DFT results

| Formula | Symmetry | Method | Result |
|---|---|---|---|
| C$_{11}$H$_{10}$O$_5$ | #4 | r2SCAN + spin-orbit coupling | spin splitting ΔE$_{VB}$ 0.00 meV; energy separation of the spin-split conduction bands 0.00 meV |
| Ca$_3$Mg$_2$Cu$_2$Sb$_4$ | #164 | GW (G₀W₀@r2SCAN) | QP renormalization factor Z$_{VBM}$ 0.76; quasiparticle residue at the bottom of the conduction band 0.76 |
| chromium arsenate (CrAsO$_4$) | #63 | hybrid DFT (HSE06) | magnitude of the largest Cr magnetic moment within atomic spheres 2.43 μ_B |
| Y$_3$InO | #139 | DFT (r2SCAN) | logarithmic volume derivative of the magnetic moment 0.59; hydrostatic bulk modulus 72.9 GPa |
| Cs$_2$LiAmCl$_6$ | #225 | r2SCAN+rVV10 | spin splitting between the valence band edges 1.52 eV; CBM offset between the two spin channels 2.58 eV |
| distrontium germanide (Sr$_2$Ge) | #225 | DFT (r2SCAN) | K/G 1.55; longitudinal speed of sound 3.90 km s⁻¹; shear-wave speed c$_s$ 2.30 km s⁻¹; mean acoustic wave velocity 2.54 km s⁻¹; Debye temperature θ$_D$ 227 K; theoretical minimum κ$_L$ 0.42 W/m-K |
| Na4LiIO6 | C2/m | r2SCAN shifted to the HSE06 gap | RI at 589 nm (along b) 1.68; refractive index at 589 nm for light polarized at 14° to a 1.71; refractive index at 589 nm at 40° to the c axis 1.71 |
| YRh$_6$Ge$_4$ | #187 | DFT (r2SCAN) | worst-axis ρ$_{0λ}$ 24.6 ×10⁻¹⁶ Ω m² |
| Cs$_4$SrSn$_3$Br$_{12}$ | #229 | hybrid DFT (HSE06) | calculated bandgap energy 2.01 eV |
| Ca$_2$Au$_3$InGa$_4$ | #115 | DFT (r2SCAN) | modulus of rigidity 24.1 GPa; Young's modulus 65.5 GPa; Poisson's ratio (μ) 0.36; density ρ 8.52 g/cm³; hydrostatic bulk modulus 77.6 GPa; universal anisotropic index 0.19 |
| RaVN2 | Cmce | r2SCAN + spin-orbit coupling | spin splitting ΔE$_{VB}$ 0.00 meV; valence-band spin-splitting coefficient α 0.00 eV Å; energy separation of the spin-split conduction bands 0.00 meV; linear spin-splitting coefficient of the conduction band 0.00 eV Å |
| CsZnScSe$_3$ | #63 | r2SCAN+rVV10 | magnitude of e²qQ/h at the Zn site 8.48 MHz; highest nuclear quadrupole resonance frequency of zinc 2.52 MHz; scandium electric field gradient (V$_{zz}$) 1.93 ×10²¹ V/m²; quadrupole asymmetry parameter for scandium 0.05; magnitude of e²qQ/h at the Sc site 10.3 MHz; highest nuclear quadrupole resonance frequency of scandium 2.20 MHz |
| TiNbAl$_2$ | #123 | DFT (r2SCAN) | occupation n_3d per Ti atom 2.9; barycentre of the filled part of the Ti 3d band referenced to the Fermi energy -1.56 eV; occupation n_4d per Nb atom 4.5; barycentre of the filled part of the Nb 4d band referenced to the Fermi energy -2.08 eV; occupation n_3p per Al atom 2.3; barycentre of the filled part of the Al 3p band referenced to the Fermi energy -3.19 eV |
| CaCu$_2$Ga$_2$ | #129 | DFT (r2SCAN) | interband part of Im ε(ω) at a photon energy of 0.5 eV 86; interband part of Im ε(ω) at a photon energy of 0.75 eV 42; interband part of Im ε(ω) at a photon energy of 1 eV 31; interband part of Im ε(ω) at a photon energy of 1.25 eV 22; interband part of Im ε(ω) at a photon energy of 1.5 eV 21; interband part of Im ε(ω) at a photon energy of 2 eV 14 |
| MgZr3PdPt2Al2 | Amm2 | DFT (r2SCAN) | second-order elastic constant C$_{44}$ 58.9 GPa; second-order elastic constant C$_{55}$ 79.6 GPa; second-order elastic constant C$_{66}$ 84.9 GPa |
| PN4H8I | P4/nbm | r2SCAN+rVV10 shifted to the HSE06 gap | refractive index at 589 nm (E ⊥ c) 1.73; n (E ∥ c, λ = 589 nm) 1.66 |